Simulation summary

monoclinic hafnium oxide (P2<sub>1</sub>/c, no. 14), tantalum at an interstitial site (Ta<sub>i</sub>), spin magnetic moments of 1 and 0 μB in charge states +4 and +3, respectively by DD-r2SCAN (remark: the spin is unsure; an unsure charge correction; the host also self-traps holes; such values missed their lab check) -> vertical optical emission energy, defect to valence band, charge +3 before capture 2.79 eV, vertical photoionization energy for hole emission from charge state +4 4.40 eV